Calculated properties

We ran our DFT code (PBEsol) on GaN: GaN with 1 O added, and 1 Ga and 1 N removed, in charge state −1, structure 7fd9bb and found that its energy from the start is -1.12 eV.
We ran DFT-r2SCAN on the (001) surface of MoSi2-type Ti2Pd (space group I4/mmm) and found that its work function is 4.15 eV.
We ran DFT-r2SCAN on intermetallic ReMnIr$_{2}$ (space group Pmm2) and found that its calculated band gap is 0.00 eV.
When tantalum-doped WS$_{2}$ with a dopant concentration of 10^20.7 cm⁻³, grown at 900 °C and anion share 0.6 is calculated with VASP (PBEsol with hybrid band edges) (remark: in holes, at the solubility limit), the log10 of the doping limit per cm³ is 19.92.
When intermetallic CoCuGa$_{3}$ (space group P3m1) is calculated with DFT-r2SCAN, the volume is 14.0 Å³ per atom.
We ran DFT-HSE06 on Li2TiMoO6 (space group Pnn2) and found that its calculated band gap is 3.19 eV.
When Ir$_{2}$InP$_{2}$ (iridium indium phosphide) (space group I4/mmm) is calculated with r²SCAN+rVV10, the density is 9.55 g/cm³, the cohesive energy is 5.31 eV/atom and the states at Fermi level is 0.18 per eV per atom.
When Ra2ZnBi2 (space group Ibam) is calculated with DFT-HSE06, the calculated least direct gap is 0.78 eV.
When B1 yttrium mononitride is calculated with r²SCAN+rVV10, the formation energy is -2.04 eV per atom. In experiments on it, the formation enthalpy is -299.2 kJ/mol, or -1.551 eV/atom (cubic, 298 K).
We ran a learned potential, on a structure that the potential relaxed and DFT didn't on ScIr$_{4}$B$_{4}$ (scandium iridium boride) (space group P4$_{2}$/n) and found that its volume by a learned potential, on a structure that it relaxed and DFT didn't is 11.43 Å³ per atom, its formation energy by a learned potential, on a structure that it relaxed and DFT didn't is -0.449 eV per atom and its energy above rivals by a learned potential, on a structure that it relaxed and DFT didn't is 68 meV per atom.
When Ni2Ga2Ge (space group P-3m1) is calculated with DFT-r2SCAN, the bulk modulus is 138 GPa.
We ran DFT-HSE06 on KLaCdTe3 (space group R3m) and found that its calculated band gap is 2.11 eV.
When a (001)-oriented surface of LaCo$_{2}$B$_{2}$ (lanthanum cobalt boride) (space group I4/mmm) (another cut, no spin) is calculated with DFT-r2SCAN, the surface energy is 1.74 J/m².
We ran r²SCAN+rVV10 on a (100)-oriented surface of intermetallic RbLaPt$_{4}$ (space group F$\bar{4}$3m) and found that its surface energy is 1.01 J/m².
We ran our DFT code (r²SCAN) on annealed Ga-doped Ge (Ga content 10^20.3 cm⁻³, growth temperature 900 °C, hydrogen pressure during growth 10^−2 bar, annealing temperature 675 °C) and found that its log10 of the holes per cm³ is 20.30 and its log10 of the solubility per cm³ is 20.94.
We ran DFT-r2SCAN on Ni2AuSn4 (space group R-3m) and found that its volume is 19.7 Å³ per atom.